Calculated properties

compound; case; method; remark; forward intrinsic coercive field (maximum-slope estimate from the switching path) [MV/cm]; backward-switching intrinsic Ec, from the steepest gradient of the energy–polarization path [MV/cm]
O-doped wurtzite Al0.67Sc0.33N with O on 12.5% of anion sites and charge-compensating vacancies on 4.17% of cation sites; stress-free, one quasi-random Al30Sc16N42O6 cell, uniform polarization reversal through the layered hexagonal structure; GGA-PBEsol; "the same calculation in r2SCAN+rVV10 missed its lab check; real films switch at far lower fields"; 9.8; 9.5
polar orthorhombic Hf0.25Zr0.75O2 (space group 29) with a cation-site Ce fraction of 3.12%; stress-free, one quasi-random Zr24Hf7CeO64 cell, uniform polarization reversal with the polar and spacer layers swapping roles; r²SCAN; "the same calculation in r2SCAN+rVV10 missed its lab check; another path to the same state is lower; real films switch at far lower fields"; 13.2; 13.2
polar orthorhombic ZrO2 (space group 29) with a cation-site Ge fraction of 6.25%; (001) film at -1% biaxial strain, one quasi-random Zr30Ge2O64 cell, uniform polarization reversal through the tetragonal structure; r2SCAN+rVV10; "this method missed its lab check; real films switch at far lower fields"; 10.2; 7.8
cation–anion codoped Pca2₁ ZrO2 (Sc on 12.5% of cation sites, F on 6.25% of anion sites); stress-free, one quasi-random Zr28Sc4O60F4 cell, uniform polarization reversal through the tetragonal structure; GGA-PBEsol; "the same calculation in r2SCAN+rVV10 missed its lab check; real films switch at far lower fields"; 13.3; 11.8
polar orthorhombic (Pca21) ZrO2 with Y on 6.25% of the cation sites and compensating vacancies on 1.56% of the O sites; stress-free, one quasi-random Zr30Y2O63 cell, uniform polarization reversal with the polar and spacer layers swapping roles; r2SCAN+rVV10; "this method missed its lab check; real films switch at far lower fields"; 7.4; 5.7
polar orthorhombic (Pca21) ZrO2 with Gd on 3.12% of the cation sites and Nb on 3.12% of the cation sites; stress-free, one quasi-random Zr30GdNbO64 cell, uniform polarization reversal with oxygen crossing the cation planes, through Pbcm; GGA-PBEsol; "the same calculation in r2SCAN+rVV10 missed its lab check; real films switch at far lower fields"; 14.3; 14.6
polar orthorhombic (Pca21) HfO2 with Ce on 6.25% of the cation sites; (111) film at -3% biaxial strain, one quasi-random Hf30Ce2O64 cell, uniform polarization reversal with the polar and spacer layers swapping roles; r²SCAN; "the same calculation in r2SCAN+rVV10 missed its lab check; real films switch at far lower fields"; 8.2; 7.6
wurtzite-type Al0.67Sc0.33N with charge-balanced vacancy concentrations of 2.08% on the cation sublattice and 2.08% on the N sublattice; stress-free, one quasi-random Al31Sc16N47 cell, uniform polarization reversal through the layered hexagonal structure; GGA-PBEsol; "the same calculation in r2SCAN+rVV10 missed its lab check; real films switch at far lower fields"; 6.7; 7.2
polar o-HfO2 (Pca2_1) with a cation sublattice that is 6.25% Mo and 3.12% vacant, the vacancies compensating the Mo; stress-free, one quasi-random Hf29Mo2O64 cell, uniform polarization reversal with oxygen crossing the cation planes, through Pbcm; GGA-PBEsol; "the same calculation in r2SCAN+rVV10 missed its lab check; real films switch at far lower fields"; 19.6; 22.9
wurtzite-type AlN with magnesium substituted on 12.5% and hafnium on 12.5% of the cation sites; stress-free, one quasi-random Al36Mg6Hf6N48 cell, uniform polarization reversal through the layered hexagonal structure; DFT-LDA; "the same calculation in r2SCAN+rVV10 missed its lab check; real films switch at far lower fields"; 13.5; 13.8
wurtzite-type GaN with calcium substituted on 12.5% and zirconium on 12.5% of the cation sites; stress-free, one quasi-random Ga36Ca6Zr6N48 cell, uniform polarization reversal through the layered hexagonal structure; GGA-PBEsol; "the same calculation in r2SCAN+rVV10 missed its lab check; real films switch at far lower fields"; 22.3; 22.6
wurtzite Al0.75Sc0.25N with Ga on 16.7% of the cation sites; stress-free, one quasi-random Al28Sc12Ga8N48 cell, uniform polarization reversal through the layered hexagonal structure; r2SCAN+rVV10; "this method missed its lab check; real films switch at far lower fields"; 21.1; 20.6